Computed values

MgOsSi (Pnma), (0 0 1) slab by PET-MAD -> adsorption energy of intact N2 from a machine-learned potential, with geometries optimized by the same potential -0.69 eV
LaCoSi (P4/nmm) by PBE -> largest atom-resolved magnetic moment 0.41 Bohr magnetons, net magnetization 0.06 T, abs(P(E_F)) 36 %, energy advantage of parallel spin alignment over the best alternative arrangement 1 meV per magnetic atom